DFT results

| crystal | symmetry | theory | result |
|---|---|---|---|
| Al20V2U | Fd-3m, No. 227 | DFT-r2SCAN | mean formation energy of a set of vacancies 0.77 eV |
| Sn2P2Se6 (tin selenohypodiphosphate) | P21/c, No. 14 | a search for surface states (r2SCAN+rVV10) | calculated surface Eg with a semi-local functional 1.36 eV |